Ta8Mo (space group I4/mmm) / PET-MAD-S 1.6 (machine-learned potential) / formation energy per atom -0.05 eV/atom
zinc metasilicate (space group Pnma) / r2SCAN / formation energy per atom -2.29 eV/atom; vs experiment: ZnSiO3 (phase not stated): formation enthalpy -1263 kJ/mol, or -2.6171 eV/atom (298 K)
SrCo2GeN (space group Cmcm) / PBEsol / formation energy per atom -0.52 eV/atom
Co3Ni8 (space group C2/m) / LDA (remark: doubtful: it includes the strain energy of another functional's geometry) / formation energy per atom 0.01 eV/atom
Sc3HfCu2 (space group P4/mmm) / r2SCAN / formation energy per atom -0.16 eV/atom
ScSb3Se4Te2 (space group Cm) / r2SCAN+D3(BJ) / formation energy per atom -0.65 eV/atom
MgZn2Al2 (space group I4/mmm) / HSE06 (remark: doubtful: it includes the strain energy of another functional's geometry) / formation energy per atom 0.00 eV/atom
ordered Pt2Ge0.2Si0.8 (space group C2/m) / PBEsol / formation energy per atom -0.68 eV/atom